DFT results

## CsYTe₂ (cesium yttrium telluride) (R3m)
PET-OMat-S+D3(BJ) (machine-learned potential) results
ΔHf: -1.4 eV per atom